Simulation summary

r2SCAN gives a S-on-P substitution adjacent to an In monovacancy in zinc-blende InP (F-43m, No. 216) (q = -2) a P Bader charge (mean of 3 atoms, 2.9 Å from defect centre) of -0.66 e, an In Bader charge (mean of 3 atoms, 3.2 Å from defect centre) of 0.90 e, an In Bader charge (mean of 2 atoms, 4.2 Å from defect centre) of 0.79 e, an In Bader charge (mean of 4 atoms, 4.3 Å from defect centre) of 0.79 e and an In Bader charge (mean of 3 atoms, 5.1 Å from defect centre) of 0.79 e.
r2SCAN on HSE06 geometries gives a K-on-Ga substitution in hexagonal GaN (charge 0, spin 1, about Cs symmetry, nucleus: N with 4 Ga at 1.92 to 1.96 Å, 2.84 Å from the atom with the most spin, mean of 2 alike) a ¹⁴N nuclear quadrupole coupling constant of -0.19 MHz and an atomic spin population (Voronoi partitioning) of 0.046 electrons.
HSE06 + transition-state theory with r2SCAN prefactors gives missing oxygen atom in amorphous In-Sn oxide with an In-to-Sn atomic ratio of 1:1 (site-averaged) (remark: a learned potential made the glass; not checked against measurements) a log10 rate constant (s⁻¹) at 100 °C for the lowest-barrier vacancy migration step, q = +2 of 4.4, a log10 rate constant (s⁻¹) at 250 °C for the lowest-barrier vacancy migration step, q = +2 of 6.9 and a log10 rate constant (s⁻¹) at 400 °C for the lowest-barrier vacancy migration step, q = +2 of 8.2.
r2SCAN-D4/SMD//B3LYP-D4 predicts that the aqueous reaction PH(O)(OCH<sub>2</sub>CH<sub>3</sub>)-OCH<sub>2</sub>CH<sub>3</sub> + H<sub>3</sub>O⁺ (acid hydrolysis of the P-O bond) (plus 3 explicit H2O, etchant conc. 1 M, proceeding associatively) (remark: this method missed its lab check; probably too high, as the hydronium must stay beside the bond) has a lg(k/s⁻¹) per bond from Eyring theory at 25 °C and c(etchant) = 1 mol/L of -7.7.
RPBE ΔSCF on r2SCAN+rVV10 geometries gives an N atom (in C6H18N3Sn; bonded to 2 C and Sn, and to Al of the surface; one of 2 alike) of reacted Sn(NMe2)4 (split into C6H18N3Sn (on Al) and C2H6N (on Al)) on adsorbate-free Al (111) facet (0.91 nm⁻² coverage) (remark: not checked against measurements; other products may be lower) a Fermi-referenced nitrogen 1s binding energy plus the adsorbate-free surface's work function, minus the 1s binding energy of nitrogen bonded to 2 C and Sn in gaseous Sn(NMe2)4 of -1.26 eV.
r2SCAN+rVV10 gives polar o-ZrO<sub>2</sub> with 6.25% of the cations replaced by Lu and 1.56% of the O sites left vacant as compensation (epitaxial constraint: polar phase (111), biaxial strain 0%, orientation of lowest energy for this phase, 1 SQS, Zr<sub>30</sub>Lu<sub>2</sub>O<sub>63</sub>) an average effective coordination number of Lu of 6.3, a mean Lu bond length of 2.219 Å, an average effective coordination number of Zr of 6.7, a mean Zr bond length of 2.144 Å, an average effective coordination number of O of 3.4 and a mean O bond length of 2.146 Å.
r2SCAN predicts that a Zn atom (bonded to 4 O; 3.72 Å from the defect) at an O vacancy with one H 3.7 Å away (charge -1; as H on metal; the missing O was bonded to 4 Zn; the metals nearest to the vacant site are Zn at 1.3 Å, Zn at 1.7 Å, Zn at 1.7 Å, Zn at 2.8 Å and In at 3.3 Å) in amorphous In-Zn oxide (In:Zn = 1:3) (remark: not checked against measurements; a learned potential made the glass; it may ionize in a larger cell; metals trap two of the electrons, and in HSE06 such forms are almost never as stable as charge +1; includes a lasting rearrangement of the glass; without the cell's charged background, about 0.2 eV higher per unit of positive charge; with the core hole its sign may differ) has an initial-state Zn 1s binding energy relative to the average for zinc in the defect-free film of -0.06 eV and a defect-induced initial-state shift in the Zn 1s binding energy of the same atom of -0.05 eV.
HISS gives a Ge dangling bond (backed by two Si and one Ge) near the interface of SiO2 on relaxed Si0.5Ge0.5(001) (0.5 Å into the Si0.5Ge0.5 from interface 2, total charge 0, reaction: Ge• + HCl → Ge-Cl + H) (remark: one path at one site in one model; a route with other bond changes is lower; the released atom ends up bonded, not free; not checked against measurements) an apparent activation energy relative to the separated neutral dangling bond and gas-phase HCl of 1.57 eV.
LAK with a full core hole on r2SCAN geometries predicts that an O atom (neighbours Zn at 1.98 Å (which has 4 O), In at 2.10 Å (4 O), Zn at 2.11 Å (4 O), In at 2.17 Å (5 O); 2.49 Å from the defect) at an O vacancy (charge +2; the missing O was bonded to 1 In, 1 Ga and 1 Zn; nearest metals Ga at 2.1 Å, In at 2.5 Å, Zn at 2.5 Å, In at 3.3 Å and Ga at 3.4 Å) in amorphous InGaZnO4 of low density (4.75 g/cm³) (remark: such values missed their lab check; a learned potential made the glass) has a chemical shift of the O K absorption edge onset vs. the same atom with the defect absent of 0.13 eV and an E<sub>centroid</sub>(with defect) − E<sub>centroid</sub>(without defect) for the same atom's O K-edge absorption of -0.39 eV.
r2SCAN predicts that an O vacancy near the interface of monoclinic ZrO<sub>2</sub>(001) on amorphous SiO<sub>2</sub> (interface 2, depth 4.6 Å into a-SiO<sub>2</sub>, 2 silicon neighbors) (remark: one site in one model; a metastable level in HSE06; not converged with the cell's size; the same calculation in HSE06 missed its lab check) has a thermodynamic transition level ε(+2/+1) referenced to the valence band maximum of monoclinic ZrO<sub>2</sub> of 2.35 eV.
HSE06 predicts that a Ga-on-Si substitution adjacent to a Mg-on-Si substitution in 4H-SiC (P6<sub>3</sub>mc, No. 186) (4H polytype, charge 0, spin 3/2, on the hexagonal site of Si and the quasi-cubic site of Si, about Cs symmetry, nucleus: Si with 4 C at 1.82 to 1.89 Å, 1.82 Å from the atom with the most spin, mean of 2 alike) (remark: the isotropic part lacks core polarization) has an eigenvalue of A(²⁹Si) closest to zero of 9.95 MHz, a median-magnitude eigenvalue of A(²⁹Si) of 10.9 MHz and a largest-magnitude principal component of A(²⁹Si) of 11.2 MHz.
HSE06 predicts that C_O-F complex near the a-Al<sub>2</sub>O<sub>3</sub>/a-InGaZnO<sub>4</sub> interface (at a depth of 6.3 Å in amorphous InGaZnO<sub>4</sub> from interface 2) (remark: one site in one model; the glass itself may hold the carrier; includes a wider rearrangement of the stack; its depth differs with its charge; this method missed its lab check) has a (+5/+3) charge transition level above the a-InGaZnO<sub>4</sub> VBM of 2.24 eV.